formula  symmetry  case  method  remark  IP [eV]
Ga2AlPAs2  Imm2  (010) surface, 11.9 Å film  PBEsol  -  5.16
Rb2PdH2  I4/mmm  (001) surface, 12.7 Å film  HSE06  -  2.20
Ca1 Ge1 O3(11-20) surface  R-3, No. 148  5.2 Å film  vdW-DF3-opt2  -  6.29
Cs2 I6 Po1(111) surface  Fm-3m, No. 225  6.8 Å film  r2SCAN  -  6.15
Ag2 O3 Te1(001) surface  P2_1/c, No. 14  3.6 Å film  PBEsol  -  4.66
Hf4 S7 Se1  -  atomically thin sheet  r2SCAN  -  6.40
double perovskite Y2CoMnO6(010) surface  -  5.6 Å film  HSE12s  doubtful: this k-mesh is coarse for a metal  6.96
Ga1 N6 Sc5(010) surface  C2/m, No. 12  9.4 Å film  HSE06  -  4.04